Calculated properties

Q: What does PBE0 give for tetragonal perovskite BTO?
A: The theoretical bandgap energy is 4.1 eV.
Experiment gives it a band gap of 3.3 eV (perovskite, approximate).